Calculated properties

ordered InSe$_{0.5}$S$_{0.5}$ (P-6m2), (0001) biaxial strain, ε = -1.6% by PBE+D3(BJ) → strain normal to the (0001) plane 1.050 %
Ti2NbTa2C5 (R3m), -1.5% biaxial strain in the (0001) plane by PBE → strain normal to the (0001) plane 0.963 %
barium hafnium nitride BaHfN$_{2}$ (R3m), (0001) biaxial strain, ε = +1.2% by PBEsol → strain normal to the (0001) plane -0.635 %
Al3 In3 N5 P1 (P3m1), (0001) biaxial strain, ε = +2.4% by r2SCAN → strain normal to the (0001) plane -1.667 %